Simulation summary

[PBEsol+SOC] CoPt2 (space group I41/amd), (110) surface, 4.0 Å film: magnetic moment per atom = 0.92 μB per atom
[HSE12] Fe2Pt3Ni4 (space group No. 12) (remark: doubtful: the cell isn't fully relaxed): magnetic moment per atom = 1.35 μB per atom
[PET-OMat-S (machine-learned potential)] RhPt2Ni2Al5(110) surface (space group No. 123), 6.2 Å film: surface energy σ = 1.36 J/m2
[HSE06 hybrid DFT] PtPd5GeSi2 (space group Amm2), Cu substituting for Pd (site 3 of 3), 1 in 20: near-Fermi-level density of states (DOS, window half-width ≈ 0.4 eV) = 0.140 states/eV per atom
[DFT (PBEsol)] CaRh2GaSi(100) surface (space group No. 107), 8.2 Å film: surface energy σ = 1.76 J/m2
[r2SCAN+rVV10] KFeCr2O8 (space group No. 12), neutral interstitial Cr, 36-atom cell (remark: not the ground state): net magnetic moment of the simulation cell (spin only) = 17 μB, largest single-site spin moment (m_max) = 3.840 μB
[DFT (PBEsol)] Zr3Ti2Ir3 (space group P63/mcm): compression modulus = 182 GPa
[rVV10] Ti2Sn3Se10 (space group No. 2), substitutional I impurity at the Se site (site 2 of 5), 1 in 20: energy of substitution = -0.71 eV